gas-phase ion-pair formation e⁻ + HfCp(NH2) → HfCp⁺ + NH2⁻ + e⁻; r2SCAN-D4//ωB97X-D3(BJ) (remark: not checked against measurements; a ground state's spin is unsure); thermochemical threshold energy at 0 K 9.78 eV
amorphous In-Ga-Zn oxide (In:Ga:Zn = 4:1:1), O atom (neighbours Ga at 1.94 Å (which has 5 O), Zn at 2.05 Å (4 O), In at 2.21 Å (5 O), In at 2.23 Å (6 O); 2.57 Å from the defect) at an O vacancy (charge +2; the missing O was bonded to 3 In and 1 Zn; nearest metals Zn at 2.1 Å, In at 2.4 Å, In at 2.7 Å, In at 2.8 Å and Ga at 3.2 Å), 1 eV broadening, energy scale calibrated to ZnO's measured peak; r2SCAN with half a core hole (remark: such values missed their lab check; a learned potential made the glass; includes a lasting rearrangement of the glass); onset of the O K-edge absorption (where the cross-section reaches 0.25 Mb) 531.61 eV; centroid of the O K-edge absorption (over 528 to 548 eV) 538.50 eV; peak energy of the O K-edge absorption (1st of 2 peaks) 534.8 eV; peak energy of the O K-edge absorption (2nd of 2 peaks) 539.2 eV
otherwise clean GaN(10-10), with one Al atom in the nearest like top site that isn't bonded to the site, reaction CH3* + H* → CH4(g) (recombinative desorption) at two bonded surface atoms (Ga-CH3 and N-H), 1.32 nm² cell; transition-state theory on rev-vdW-DF2//r2SCAN+rVV10 (remark: r2SCAN+rVV10 missed its lab check on barriers); log10 of the rate constant of crossing the barrier in s⁻¹ (700 °C) 1.7; log10 of the rate constant of crossing the barrier in s⁻¹ (900 °C) 3.7; log10 of the rate constant of crossing the barrier in s⁻¹ (1100 °C) 5.1
aqueous oxidation of the Si-Si bond of Si(SiH3)F2-SiH3 (a cluster model of silicon) by H2O2 with F⁻, 1 mol dm⁻³ preassociated etchant, 3 further water molecules treated explicitly, oxidation in more than one elementary step; ωB97M-V/SMD//B3LYP-D4 (remark: this method missed its lab check; the change with temperature is unreliable); Gibbs energy barrier at 80 °C (largest rise from the reactants or any minimum reached first, even off the path) 55.2 kJ/mol; log10 of the Eyring rate per bond in s⁻¹ (80 °C, 1 mol/L of preassociated etchant) 4.7
rutile niobium(IV) oxide (space group P4_2/mnm), cell and coordinates from the r²SCAN meta-GGA; r2SCAN with spin–orbit coupling (remark: the lattice has imaginary phonons at 295 K in one or more functionals); product ρλ of resistivity and mean free path (constant mean free path, along a) 20.0 ×10⁻¹⁶ Ω m²; product ρλ of resistivity and mean free path (constant mean free path, along c) 6.22 ×10⁻¹⁶ Ω m²; product ρλ of resistivity and mean free path (constant mean free path, from the conductivity's mean over directions) 11.5 ×10⁻¹⁶ Ω m²
bare tungsten(110), reaction BuSH → C4H9* + S* + H* (in which further bonds part too; BuSH = butanethiol), surface cell area 1.13 nm², p = 10 Pa; transition-state theory on optB88-vdW//r2SCAN+rVV10 (remark: r2SCAN+rVV10 missed its lab check on sticking probabilities; a lower path may exist; with estimated vibrations); log10 of the rate constant of the reaction from the adsorbed state in s⁻¹ (250 °C) 4.4
gas-phase dissociation TiCl(OMe)3 → Ti(OMe)3 + Cl; r2SCAN-D4//ωB97X-D3(BJ) (remark: not checked against measurements); bond dissociation energy at 0 K 4.56 eV
3-atom Al cluster on bare β-Si3N4(0001), not reacted with the substrate; rev-vdW-DF2 (remark: the same calculation in r2SCAN+rVV10 missed its lab check; the surface is metastable, as it has a lower form); energy of the heaped or upright form less the flat-lying form 2.55 eV
CH adsorbate layer on Si-terminated IrSi(011), indexed with b < a < c, in-plane cell area 1.57 nm²; optB88-vdW//rev-vdW-DF2 (remark: not checked against measurements); mean formation energy per adsorbate (0.6 per nm², against CH4(g) and H2(g)) 1.89 eV
an adlayer of C2H4 on Ir(211), 1.09 nm² cell; rev-vdW-DF2 (remark: a forced packing, past saturation); mean adsorption energy per adsorbate (negative if bound) (7.3 per nm²) -1.01 eV; mean adsorption energy per adsorbate (negative if bound) (8.2 per nm²) -0.54 eV
gas-phase reaction GeH3(OtBu) → GeH3 + OtBu; a collision-limit estimate on ωB97M-V//PBE0-D3(BJ) (remark: not checked against measurements); log10 of an upper bound on the high-pressure rate constant in s⁻¹ (200 °C) -21.1; log10 of an upper bound on the high-pressure rate constant in s⁻¹ (300 °C) -14.2; log10 of an upper bound on the high-pressure rate constant in s⁻¹ (400 °C) -9.4
hydroxylated m-ZrO2(-111) surface (4.5 bridging OH/nm²), reaction O-H* + MoCl5 → O-MoCl4* + HCl at a full inhibitor layer of acetylacetone (enol) (bound by Hacac + OH* → C5H7O2* + H2O; 3.0 per nm²), A = 1.33 nm² per cell; optB88-vdW//r2SCAN+rVV10 (remark: not checked against measurements; an unconfirmed saddle); transition-state energy (relative to the separated reactants) 1.27 eV; shift of the transition-state energy by the inhibitor (inhibited less uninhibited surface, each at its best site) 3.14 eV
Al3Ni (space group Pnma), Al vacancy; RPBE (remark: the same calculation in r2SCAN missed its lab check on diffusion in compounds); migration barrier (along a) 0.52 eV; activation energy of diffusion, formation plus migration (along a, stoichiometric crystal at 300 °C) 1.88 eV; migration barrier (along b) 0.51 eV; activation energy of diffusion, formation plus migration (along b, stoichiometric crystal at 300 °C) 1.86 eV; migration barrier (along c) 0.36 eV; activation energy of diffusion, formation plus migration (along c, stoichiometric crystal at 300 °C) 1.71 eV
gas-phase reaction cyclo[C(O)CH2CHCHCHCHCHCH] → cyclo[C(O)CHCHCHCHCHCHCH] + H; ωB97M(2)//PBE0-D3(BJ) (remark: a species has a lower, rearranged form); reaction enthalpy at 298 K 372.5 kJ/mol
defect complex of an oxygen vacancy and an added nitrogen atom near the a-HfO2/a-In2O3 heterointerface, depth in a-HfO2 = 1.0 Å, relative to interface 1; HSE (remark: one site in one model; a lower structure may be missing; includes a wider rearrangement of the stack; not checked against measurements); binding energy (positive if bound) relative to a free N atom (charge +2 before and after) 2.84 eV; binding energy (positive if bound) relative to a free N atom (Fermi level at the VBM of amorphous In2O3) 6.23 eV; binding energy (positive if bound) relative to a free N atom (Fermi level at mid-gap of amorphous In2O3) 4.19 eV
SiH3CH3* → SiH2CH3* + H* on the Si-terminated Mo3Si(110) surface; r2SCAN+rVV10//rev-vdW-DF2 (remark: the same calculation in rev-vdW-DF2 missed its lab check); activation barrier from the adsorbed reactant 0.26 eV; energy of the transition state relative to the gas-phase reactant -1.28 eV